Compound	Theory	Remark	Reaction enthalpy at 298 K [kJ/mol]
gas-phase abstraction Ru(C2H5)Cp(CO)2 + NH2 → Ru(C2H4)Cp(CO)2 + NH3	PW6B95-D3(BJ)//ωB97X-D3(BJ)	the same calculation in ωB97M-V missed its lab check on transition metals' reaction enthalpies	-72.5